Calculated properties

PBE+U predicts that an isolated sheet of BrCrO (biaxially strained in plane by +3%) has an effective mass of electrons of 1.00 mₑ.
PW91 gives F6LiNa5 in P-3m1 an effective mass of electrons of 0.61 mₑ.